Relaxed structures from a DFT study of P on As's site at the As core of the 30° Shockley partial in GaAs (F-43m)

They can include metastable forms and reference structures, such as a clean host or a free molecule. Learned potentials proposed many of the starting structures, and made any amorphous part.

The defect in the dipole's cell (As287Ga288P), relaxed in r2SCAN:
576
Lattice="21.4436 -19.6645 0.9696 20.3312 19.6645 -0.8532 0 0 16.0337" pbc="T T T"
As 12.493 9.406 -0.36
Ga 28.722 10.226 -0.286
As 17.196 6.134 -0.184
As 24.151 6.122 -0.152
Ga 19.518 6.943 -0.151
Ga 26.457 6.936 -0.205
As 19.492 9.397 -0.163
As 26.426 9.388 -0.209
Ga 14.829 10.215 -0.233
Ga 21.809 10.212 -0.157
As 14.856 12.675 -0.206
As 21.913 2.85 -0.072
Ga 17.261 3.682 -0.118
Ga 24.218 3.669 -0.098
As 21.813 12.669 -0.122
Ga 17.189 13.488 -0.132
Ga 24.124 13.491 -0.149
As 24.151 15.95 -0.074
Ga 22.025 0.398 0.045
As 17.254 15.943 -0.046
Ga 19.585 16.777 -0.019
As 12.96 -0.457 0.142
Ga 15.208 0.413 0.052
Ga 26.861 -2.858 0.236
Ga 12.985 -2.919 0.288
As 29.295 -6.936 0.401
As 31.644 -3.585 0.395
Ga 10.729 -6.305 0.471
Ga 31.624 -6.067 0.495
As 10.755 -3.896 0.477
As 8.391 -7.004 0.597
Ga 6.102 -2.828 0.728
Ga 34.001 -2.807 0.861
P 6.153 -0.421 0.859
Ga 3.976 0.417 0.963
As 41.229 -0.425 1.099
Ga 38.939 0.412 1.16
As 4.232 2.871 1.202
As 34.165 -0.365 1.279
Ga 6.581 3.696 1.268
As 6.637 6.15 1.369
Ga 34.49 3.747 1.506
As 34.527 6.189 1.536
Ga 8.982 6.931 1.557
Ga 11.329 10.255 1.617
As 11.425 2.809 1.682
As 32.19 2.995 1.675
As 13.688 6.13 1.721
Ga 29.908 6.997 1.672
As 29.89 9.437 1.694
As 9.571 -0.624 1.759
Ga 13.742 3.675 1.797
Ga 27.68 3.678 1.85
As 27.622 6.134 1.79
Ga 16.017 6.946 1.805
As 16.001 9.402 1.785
As 22.962 9.39 1.843
Ga 18.327 10.214 1.838
Ga 25.271 10.203 1.804
As 25.263 12.656 1.836
As 18.432 2.857 1.91
As 25.382 2.855 1.91
Ga 20.745 3.671 1.92
As 20.68 6.123 1.861
Ga 22.993 6.936 1.853
As 18.342 12.67 1.875
Ga 20.662 13.488 1.893
As 23.219 -0.421 2.047
As 30.044 -0.408 1.954
Ga 25.52 0.402 2.008
As 20.713 15.943 1.978
Ga 23.028 16.776 1.959
As 16.274 -0.416 2.112
Ga 11.756 0.397 2.077
Ga 18.573 0.408 2.068
As 18.733 -16.789 2.209
Ga 21.044 -15.958 2.175
As 21.043 -3.686 2.19
Ga 16.408 -2.868 2.216
Ga 23.356 -2.872 2.191
As 21.107 -13.503 2.251
Ga 16.498 -12.67 2.312
Ga 23.428 -12.687 2.261
As 16.502 -10.22 2.335
As 23.45 -10.23 2.289
Ga 18.811 -9.406 2.291
Ga 25.775 -9.415 2.332
As 18.789 -6.954 2.274
As 25.768 -6.958 2.306
Ga 21.101 -6.139 2.257
As 14.116 -3.704 2.307
As 28.053 -3.679 2.284
Ga 30.374 -2.821 2.32
Ga 14.156 -6.158 2.352
Ga 28.093 -6.135 2.378
Ga 9.555 -3.01 2.409
Ga 32.171 0.655 2.376
As 30.45 -10.258 2.484
Ga 11.876 -9.441 2.467
As 11.861 -6.998 2.496
As 32.794 -6.934 2.535
Ga 7.229 -6.188 2.61
As 7.244 -3.739 2.664
Ga 7.457 0.392 2.703
Ga 35.136 -6.149 2.757
As 35.192 -3.692 2.843
Ga 37.548 -2.89 2.937
As 2.855 -0.425 2.963
Ga 0.566 0.42 3.027
As 37.793 -0.436 3.146
Ga 35.51 0.366 3.244
As 7.786 2.809 3.25
As 35.618 2.856 3.46
Ga 10.16 3.578 3.605
As 10.16 6.066 3.594
Ga 33.379 6.989 3.561
As 12.494 9.404 3.649
Ga 31.084 3.847 3.689
As 31.05 6.262 3.68
Ga 12.49 6.928 3.699
Ga 28.735 10.229 3.717
As 14.926 2.854 3.845
As 28.841 2.861 3.841
As 17.189 6.125 3.826
Ga 26.465 6.948 3.8
As 19.49 9.393 3.844
As 26.432 9.4 3.797
Ga 14.827 10.22 3.776
As 14.848 12.683 3.806
As 21.917 2.853 3.933
Ga 17.253 3.671 3.894
Ga 24.22 3.67 3.908
As 24.159 6.125 3.854
Ga 19.512 6.938 3.858
Ga 21.808 10.209 3.851
As 21.817 12.666 3.885
Ga 17.18 13.489 3.882
Ga 24.13 13.486 3.858
As 24.181 15.945 3.931
Ga 22.06 0.402 4.042
Ga 28.914 0.38 3.979
As 17.236 15.944 3.974
Ga 19.565 16.776 3.995
As 19.765 -0.418 4.063
As 26.628 -0.423 4.057
Ga 15.054 0.409 4.086
As 22.188 -16.784 4.172
Ga 17.579 -15.964 4.231
Ga 24.518 -15.961 4.181
As 17.577 -3.69 4.217
As 24.531 -3.693 4.22
Ga 19.879 -2.87 4.185
As 12.729 -0.436 4.197
As 17.64 -13.505 4.299
As 24.586 -13.504 4.266
Ga 19.95 -12.684 4.264
Ga 26.916 -12.684 4.332
As 19.965 -10.228 4.292
Ga 22.282 -9.412 4.289
As 15.328 -6.964 4.341
As 22.266 -6.957 4.271
Ga 17.631 -6.142 4.28
Ga 24.586 -6.146 4.295
Ga 12.94 -2.885 4.3
Ga 26.849 -2.867 4.253
As 13.049 -10.24 4.438
As 26.951 -10.223 4.351
Ga 15.349 -9.412 4.351
As 29.299 -6.933 4.408
As 31.661 -3.583 4.399
Ga 29.285 -9.407 4.46
Ga 10.67 -6.141 4.487
Ga 31.63 -6.066 4.5
As 10.637 -3.662 4.501
As 8.38 -6.985 4.6
Ga 6.168 -2.901 4.725
As 6.413 -0.439 4.806
Ga 34.042 -2.845 4.854
Ga 4.089 0.413 4.939
Ga 32.257 0.65 4.86
As 41.165 -0.424 5.122
Ga 38.874 0.414 5.199
As 4.248 2.87 5.204
As 34.381 -0.431 5.275
Ga 6.595 3.671 5.254
As 6.647 6.134 5.363
Ga 34.511 3.752 5.485
As 34.535 6.193 5.544
As 32.228 2.976 5.638
Ga 8.986 6.929 5.557
Ga 11.328 10.256 5.625
As 11.383 2.784 5.712
As 13.676 6.113 5.734
Ga 29.902 7.007 5.709
As 29.888 9.445 5.713
Ga 13.721 3.65 5.814
Ga 27.671 3.683 5.828
As 27.617 6.139 5.798
Ga 16.009 6.936 5.813
As 15.998 9.394 5.79
Ga 18.325 10.207 5.845
Ga 25.27 10.196 5.814
As 30.244 -0.351 5.948
As 18.438 2.857 5.915
As 25.375 2.855 5.919
Ga 20.749 3.67 5.927
As 20.682 6.122 5.868
Ga 22.994 6.934 5.858
As 22.96 9.386 5.851
As 25.257 12.646 5.85
As 18.343 12.664 5.879
Ga 20.663 13.486 5.897
Ga 18.593 0.407 6.04
Ga 25.482 0.401 6.047
As 20.718 15.942 5.975
Ga 23.033 16.779 5.952
As 16.301 -0.421 6.059
As 23.192 -0.424 6.075
As 18.719 -16.787 6.22
Ga 21.034 -15.957 6.187
As 21.039 -3.688 6.205
Ga 16.41 -2.873 6.21
Ga 23.351 -2.874 6.204
As 21.103 -13.501 6.26
Ga 16.504 -12.667 6.318
Ga 23.423 -12.68 6.269
As 16.504 -10.217 6.348
As 23.451 -10.224 6.297
Ga 18.812 -9.405 6.302
Ga 25.777 -9.407 6.343
As 18.787 -6.953 6.288
As 25.776 -6.948 6.314
Ga 14.161 -6.162 6.346
Ga 21.099 -6.14 6.269
As 14.119 -3.709 6.285
As 28.076 -3.659 6.288
Ga 30.402 -2.784 6.319
Ga 11.625 0.384 6.272
Ga 11.876 -9.444 6.442
As 11.864 -7.003 6.437
Ga 28.105 -6.121 6.384
As 30.451 -10.259 6.489
As 32.791 -6.932 6.546
Ga 7.227 -6.212 6.635
Ga 9.523 -3.009 6.626
As 7.224 -3.772 6.718
Ga 35.131 -6.147 6.777
As 35.177 -3.688 6.879
As 2.872 -0.419 6.915
Ga 7.353 0.436 6.942
Ga 37.528 -2.878 6.958
Ga 0.583 0.42 6.992
As 37.712 -0.418 7.2
As 9.516 -0.616 7.256
Ga 35.415 0.443 7.333
As 7.758 2.854 7.285
As 35.602 2.901 7.48
Ga 10.148 3.604 7.63
As 10.154 6.083 7.605
Ga 33.371 6.994 7.568
Ga 31.086 3.73 7.675
As 31.069 6.183 7.678
Ga 12.488 6.935 7.708
As 12.494 9.408 7.656
Ga 28.722 10.225 7.731
As 28.814 2.885 7.839
As 17.195 6.133 7.833
Ga 26.457 6.935 7.812
As 26.426 9.387 7.808
Ga 14.83 10.216 7.784
As 14.856 12.676 7.811
Ga 29 0.44 7.912
As 14.947 2.852 7.851
As 21.913 2.85 7.945
Ga 17.26 3.682 7.898
Ga 24.218 3.669 7.919
As 24.151 6.121 7.865
Ga 19.517 6.941 7.866
As 19.489 9.394 7.853
Ga 21.806 10.207 7.859
As 21.806 12.661 7.895
Ga 17.188 13.488 7.885
Ga 24.115 13.477 7.867
As 24.138 15.931 7.942
As 26.7 -0.41 8.033
As 17.253 15.943 7.971
Ga 19.583 16.777 7.998
As 19.723 -0.417 8.081
Ga 15.214 0.414 8.069
Ga 22.025 0.398 8.062
As 22.193 -16.784 8.172
Ga 17.58 -15.959 8.246
Ga 24.521 -15.955 8.182
As 17.56 -3.686 8.228
As 24.541 -3.685 8.226
Ga 19.865 -2.868 8.195
As 12.969 -0.457 8.159
As 17.639 -13.502 8.31
As 24.588 -13.501 8.268
Ga 19.95 -12.683 8.275
Ga 26.922 -12.697 8.332
As 19.969 -10.227 8.301
Ga 22.286 -9.41 8.299
As 22.272 -6.955 8.279
Ga 17.619 -6.14 8.29
Ga 24.593 -6.14 8.302
Ga 12.987 -2.918 8.305
Ga 26.861 -2.858 8.253
As 13.028 -10.22 8.447
As 26.952 -10.232 8.357
Ga 15.337 -9.412 8.361
As 15.312 -6.959 8.353
As 29.295 -6.937 8.418
As 31.644 -3.585 8.411
Ga 29.284 -9.411 8.466
Ga 10.729 -6.306 8.488
Ga 31.624 -6.067 8.511
As 10.757 -3.896 8.494
As 8.391 -7.006 8.614
Ga 6.1 -2.899 8.739
Ga 34.002 -2.807 8.878
As 6.143 -0.425 8.877
Ga 3.904 0.443 8.983
As 41.226 -0.424 9.116
Ga 38.937 0.411 9.177
As 4.22 2.885 9.22
As 34.167 -0.365 9.296
Ga 6.581 3.686 9.283
As 6.637 6.144 9.385
Ga 34.49 3.747 9.522
As 34.527 6.189 9.553
Ga 8.982 6.931 9.573
Ga 11.329 10.255 9.634
As 11.427 2.809 9.699
As 32.191 2.995 9.691
As 13.689 6.131 9.738
Ga 29.908 6.998 9.69
As 29.89 9.438 9.713
As 9.582 -0.622 9.783
Ga 13.742 3.675 9.814
As 27.622 6.135 9.807
Ga 16.018 6.946 9.822
As 16.001 9.402 9.802
Ga 25.271 10.201 9.821
As 18.432 2.856 9.927
As 25.382 2.855 9.927
Ga 20.745 3.67 9.937
Ga 27.68 3.678 9.867
As 20.68 6.123 9.878
Ga 22.992 6.935 9.87
As 22.962 9.388 9.859
Ga 18.327 10.213 9.855
As 18.34 12.669 9.892
As 25.263 12.652 9.853
Ga 20.66 13.487 9.91
As 30.044 -0.408 9.971
Ga 25.52 0.402 10.025
As 20.71 15.943 9.994
Ga 23.026 16.773 9.975
As 16.276 -0.415 10.131
As 23.218 -0.421 10.064
Ga 11.765 0.396 10.092
Ga 18.575 0.408 10.086
As 18.731 -16.789 10.225
Ga 21.042 -15.958 10.192
As 21.043 -3.687 10.207
Ga 16.409 -2.868 10.234
Ga 23.356 -2.871 10.208
As 21.107 -13.503 10.268
Ga 16.499 -12.67 10.329
Ga 23.427 -12.685 10.278
As 23.45 -10.229 10.306
Ga 18.811 -9.406 10.308
Ga 25.775 -9.416 10.349
As 18.789 -6.954 10.291
As 25.768 -6.959 10.323
Ga 21.101 -6.14 10.274
As 14.116 -3.704 10.325
As 28.053 -3.679 10.301
Ga 30.374 -2.821 10.337
As 16.502 -10.22 10.352
Ga 14.155 -6.158 10.37
Ga 28.094 -6.135 10.394
Ga 9.556 -3.01 10.426
Ga 32.173 0.654 10.393
As 30.45 -10.258 10.5
Ga 11.876 -9.441 10.485
As 11.861 -6.998 10.514
As 32.794 -6.933 10.552
Ga 7.233 -6.199 10.634
As 7.25 -3.754 10.689
Ga 35.136 -6.149 10.774
Ga 7.494 0.414 10.773
As 35.192 -3.691 10.86
Ga 37.549 -2.889 10.955
As 2.834 -0.426 10.991
Ga 0.551 0.42 11.053
As 37.796 -0.436 11.166
Ga 35.512 0.366 11.263
As 7.795 2.828 11.277
As 35.618 2.856 11.477
Ga 10.169 3.588 11.624
As 10.164 6.073 11.61
Ga 33.379 6.989 11.578
Ga 31.084 3.847 11.706
As 31.05 6.262 11.697
Ga 12.493 6.932 11.716
As 12.495 9.407 11.666
Ga 28.735 10.229 11.739
As 17.19 6.125 11.843
Ga 26.465 6.948 11.817
As 26.432 9.4 11.816
Ga 14.828 10.221 11.794
As 14.848 12.684 11.823
As 14.925 2.854 11.862
As 28.841 2.861 11.858
Ga 17.252 3.671 11.911
Ga 24.22 3.67 11.925
As 24.159 6.125 11.871
Ga 19.512 6.938 11.875
As 19.49 9.393 11.861
Ga 21.808 10.21 11.868
As 21.817 12.666 11.902
Ga 17.181 13.489 11.899
Ga 24.13 13.486 11.874
As 24.182 15.945 11.947
Ga 28.914 0.38 11.996
As 21.917 2.853 11.95
As 17.237 15.945 11.992
Ga 19.565 16.776 12.013
As 19.765 -0.418 12.081
As 26.628 -0.423 12.073
Ga 15.055 0.41 12.104
Ga 22.06 0.402 12.059
As 22.185 -16.783 12.189
Ga 17.579 -15.964 12.248
Ga 24.512 -15.952 12.2
As 17.577 -3.69 12.234
As 24.531 -3.693 12.236
Ga 19.879 -2.87 12.202
As 12.729 -0.435 12.216
As 17.64 -13.505 12.316
As 24.585 -13.498 12.286
Ga 19.95 -12.685 12.281
As 19.966 -10.228 12.309
Ga 22.282 -9.413 12.307
As 22.266 -6.958 12.288
Ga 17.631 -6.142 12.297
Ga 24.587 -6.146 12.311
Ga 12.94 -2.884 12.317
Ga 26.849 -2.867 12.27
Ga 26.917 -12.688 12.35
As 26.951 -10.226 12.368
Ga 15.349 -9.413 12.368
As 15.328 -6.964 12.358
As 29.299 -6.934 12.425
As 31.661 -3.583 12.416
As 13.05 -10.24 12.455
Ga 29.285 -9.407 12.477
Ga 10.67 -6.141 12.505
Ga 31.63 -6.066 12.517
As 10.636 -3.662 12.518
As 8.38 -6.985 12.627
Ga 6.168 -2.9 12.742
Ga 34.042 -2.845 12.871
As 6.412 -0.438 12.85
Ga 32.258 0.649 12.877
Ga 4.089 0.415 12.953
As 41.164 -0.424 13.151
Ga 38.874 0.414 13.222
As 4.248 2.871 13.217
As 34.382 -0.431 13.292
Ga 6.596 3.669 13.281
As 6.648 6.133 13.384
Ga 34.512 3.752 13.502
As 34.535 6.193 13.561
Ga 8.986 6.929 13.575
Ga 11.328 10.256 13.642
As 11.381 2.787 13.731
As 32.229 2.975 13.655
Ga 29.902 7.006 13.727
As 29.889 9.444 13.732
Ga 13.721 3.651 13.832
Ga 27.671 3.682 13.845
As 13.676 6.114 13.751
As 27.617 6.139 13.816
Ga 16.009 6.936 13.831
As 15.998 9.395 13.807
Ga 25.27 10.199 13.832
As 18.438 2.857 13.933
As 25.375 2.855 13.936
Ga 20.749 3.671 13.944
As 20.682 6.123 13.885
Ga 22.994 6.935 13.875
As 22.961 9.388 13.868
Ga 18.326 10.208 13.862
As 25.257 12.65 13.868
As 18.345 12.665 13.896
Ga 20.665 13.487 13.914
As 30.244 -0.351 13.965
As 20.721 15.943 13.992
Ga 23.037 16.782 13.969
As 16.299 -0.421 14.078
As 23.192 -0.424 14.092
Ga 18.592 0.408 14.058
Ga 25.483 0.401 14.064
As 18.718 -16.787 14.239
Ga 21.034 -15.957 14.205
As 21.04 -3.688 14.222
Ga 16.41 -2.873 14.227
Ga 23.351 -2.874 14.221
As 21.103 -13.501 14.279
Ga 16.504 -12.667 14.335
Ga 23.423 -12.68 14.29
As 23.451 -10.224 14.315
Ga 18.812 -9.405 14.319
As 18.788 -6.953 14.305
As 25.776 -6.949 14.331
Ga 21.099 -6.141 14.286
As 14.118 -3.709 14.302
As 28.076 -3.66 14.305
Ga 30.402 -2.784 14.336
Ga 11.617 0.387 14.288
As 16.504 -10.217 14.365
Ga 25.777 -9.407 14.36
Ga 14.161 -6.162 14.363
Ga 28.105 -6.121 14.401
As 30.451 -10.259 14.507
Ga 11.876 -9.444 14.459
As 11.864 -7.003 14.454
As 32.791 -6.932 14.563
Ga 9.52 -3.008 14.642
Ga 7.224 -6.2 14.658
As 7.218 -3.755 14.746
Ga 35.131 -6.147 14.794
As 35.177 -3.688 14.896
As 2.892 -0.419 14.94
Ga 37.528 -2.878 14.976
Ga 0.598 0.42 15.017
Ga 7.319 0.412 15.012
As 37.71 -0.418 15.22
As 9.504 -0.616 15.276
As 7.748 2.839 15.313
Ga 35.414 0.444 15.352
As 35.602 2.901 15.498
Ga 10.14 3.597 15.649
As 10.152 6.078 15.622
Ga 33.372 6.994 15.584
Ga 31.086 3.728 15.692
As 31.069 6.182 15.695
Ga 12.486 6.932 15.725
Ga 29.001 0.44 15.929
As 14.946 2.853 15.868
As 28.814 2.885 15.856
As 26.7 -0.41 16.05
As 19.723 -0.417 16.098
As 22.197 -16.784 16.19
Ga 24.526 -15.962 16.202
As 17.561 -3.686 16.245
As 24.541 -3.685 16.242
Ga 19.866 -2.868 16.211
Ga 17.58 -15.959 16.264
As 17.639 -13.501 16.327
As 24.59 -13.506 16.287
Ga 19.95 -12.683 16.292
Ga 26.922 -12.695 16.35
As 19.969 -10.227 16.318
Ga 22.285 -9.41 16.317
As 22.272 -6.955 16.296
Ga 17.619 -6.14 16.307
Ga 24.593 -6.14 16.318
As 26.952 -10.231 16.374
Ga 15.337 -9.412 16.378
As 15.312 -6.96 16.369
As 13.028 -10.221 16.464
Ga 29.284 -9.41 16.484
